Calculated properties

tetragonal VCoPt14 (P4/mmm, no. 123), B_i^{0}, calculated in a cell of 32 atoms / BEEF-vdW / average DOS within approximately ±0.4 eV of the Fermi level: 1.143 states/eV per atom / spin polarization ratio near the Fermi energy: -7.33 % / total magnetic moment per cell: 7.091 μ_B / highest spin magnetic moment among all atomic sites: 2.069 μ_B